Compound & Symmetry & Method & Remark & Enthalpy of formation [eV per atom] \\
\hline
GdTlIn8Se6 & I4/m & PBE+U & - & -0.70 \\
La4YLuO9 & Cm & MACE-MPA-0 (machine-learned potential) & - & -3.60 \\
monoclinic ordered Ta$_{0.5}$Nb$_{0.5}$P & C2/m & rSCAN & doubtful: it includes the strain energy of another functional's geometry & -0.65 \\
trigonal ordered Sn$_{0.5}$Ge$_{0.25}$Si$_{0.25}$ & P3m1 & r2SCAN+rVV10 & doubtful: it includes the strain energy of another functional's geometry & 0.13 \\